According to RPBE on r2SCAN+rVV10 geometries, a tetragonal P4mm PbZr0.5Ti0.5O3(001) ferroelectric capacitor with Pt(001) electrodes under short-circuit boundary conditions (16 cation planes thick, ending in (Zr,Ti)O2 below and PbO above, ordered alloy, fcc Pt strained to fit the film, abrupt single-domain model, at the bottom electrode) (remark: the same calculation in r2SCAN+rVV10 missed its lab check; includes any change in the interface's bonding) has a ΔφBn on switching P from pointing toward the electrode to pointing away from it of 0.52 eV.
According to r2SCAN with semicore states, an In atom (bonded to 6 O at 2.08 to 2.28 Å) in amorphous In-Ga-Zn oxide (In:Ga:Zn = 3:2:1) (defect-free, quenched sample 8) (remark: such values missed their lab check, which had only other elements; a learned potential made the glass) has a ¹¹⁵In quadrupolar coupling constant C_Q of 202 MHz.
At the r2SCAN+rVV10 level, one adsorbed Pd atom on an Hf(0001) substrate (remark: this method missed its lab check on metal adatoms; the slab's magnetism may be an artefact) shows an Eb of the adatom relative to the free atom (negative = bound) of -5.518 eV.
According to r2SCAN, gallium antimonide (F-43m, No. 216) (under a constant hydrostatic pressure of 8 GPa, in shear on (111) along [11-2], other stresses relaxed, stress and strain counted from the hydrostatic state) has a length of the most stretched Ga–Sb bond at 17.5% shear strain of 2.581 Å, a length of the most stretched Ga–Sb bond at 21% shear strain of 2.584 Å, a length of the most stretched Ga–Sb bond at 24.5% shear strain of 2.589 Å and a length of the most stretched Ga–Sb bond at 28% shear strain of 2.593 Å.